DFT results

## orthorhombic SnGe₁₁ [No. 21], neutral Ge-site vacancy (site 5 of 5), 24-atom supercell, Sn-rich conditions
revTPSS results
remark: doubtful: it includes the strain energy of another functional's geometry
formation energy: 2.08 eV

## Al₅RhRu₄, (110) film, approximately 9 Å thick, {310} in cubic notation, with platinum replacing the outermost aluminum
rev-vdW-DF2 results
work function: 5.15 eV

## monoclinic Cu₂RuY₈ [No. 12], (110) slab, film 9.6 angstroms in thickness
SG4 results
remark: doubtful: it includes the strain energy of another functional's geometry
surface energy: 1.19 J/m2

## tetragonal CuAuCa₂ [No. 123], Zn-for-Cu substitution, 1/8 substitution
r2SCAN results
lattice constant a: 5.043 Å
lattice constant c: 3.598 Å
mean distance from the doped site to its 8 nearest neighbours: 3.130 Å
change in volume per atom: 0.400 %

## tetragonal AuMoV₂ [No. 123], Zn-for-Au substitution, 1/8 substitution
r2SCAN results
lattice constant a: 3.138 Å
lattice constant c: 5.994 Å
mean distance from the doped site to its 14 nearest neighbours: 2.869 Å
change in volume per atom: -0.595 %

## tetragonal Co₂FeCr [No. 119], (100) slab, film 5.2 angstroms in thickness
PBEsol results
remark: doubtful
net magnetic moment: 0.57 μB/atom

## tetragonal Ru₄LaB₄ [No. 86], Ca-for-La substitution, 1/4 substitution
PBEsol results
density of states within about 0.4 eV of the Fermi level: 0.552 states/eV per atom

## CuNi₂Co₂, (10-10) film, about 8 Å thick, orientation given in the ordered crystal's axes, with palladium in place of the outermost nickel
HSE06 results
net magnetic moment: 1.06 μB/atom